Computed values

r2SCAN+rVV10 predicts that the V_In× defect in sodium tetrachloroindate (Pbcn, orthorhombic) has a change in net magnetic moment per vacancy of 1 μB.

HSE06 gives KGd(CO3)F2 (Fddd) a theoretical smallest direct band-gap energy E_g,dir of 6.85 eV and a theoretical band-gap energy (incl. SOC) of 6.78 eV.